Computed values

Compound & Space group & Case & Method & Remark & B$_{0}$ [GPa] \\
\hline
Ca$_{3}$PtCu & P2$_{1}$/m, #11 & - & PET-OMAD-S (machine-learned potential) & - & 41 \\
Pb$_{2}$Zn$_{2}$S$_{3}$Se & R3m, #160 & - & MACE-MPA-0+D3(BJ) (machine-learned potential) & - & 72 \\
ScInPbCl$_{6}$ & P312, #149 & with the lattice vectors of ScInPbBr$_{6}$ & DFT-PBEsol & - & 8 \\
MoCrGaC & P$\bar{3}$m1, #164 & - & PET-OMat-S (machine-learned potential) & - & 162 \\
TiNb3Co7Al & R3m & - & PET-OMat-S (machine-learned potential) & - & 189 \\
CsBaHgBi & F$\bar{4}$3m, #216 & - & DFT-PBEsol & - & 22 \\
KIBr2 & P63/mmc & - & PET-MAD-S 1.6+D3(BJ) (machine-learned potential) & doubtful: it relaxed to a cell whose proportions differ from the given one's by over 8% & 10 \\
Fe$_{3}$Pt$_{4}$Si & I4/mmm, #139 & - & DFT-r2SCAN & - & 218 \\
MgZrNi$_{4}$ & F$\bar{4}$3m, #216 & - & BEEF-vdW & - & 145 \\
In$_{6}$N$_{5}$As & P31m, #157 & - & PET-OMAD-S (machine-learned potential) & - & 112 \\
Cd$_{3}$Hg$_{3}$SSe$_{5}$ & Cm, #8 & - & MACE-MPA-0 (machine-learned potential) & - & 40 \\
SiAs & R3m, #160 & - & DFT (LDA) & - & 39 \\
KLaSn$_{2}$O$_{6}$ & P4/mmm, #123 & - & MACE-MPA-0 (machine-learned potential) & - & 148 \\
FePd$_{2}$Ni & P2/m, #10 & - & PET-OMat-S (machine-learned potential) & - & 121 \\
Ga7AlS8 & P3m1 & - & r²SCAN+D3(BJ) & - & 36 \\
Al$_{5}$P$_{2}$As$_{2}$Sb & C2, #5 & - & DFT-r2SCAN & - & 77 \\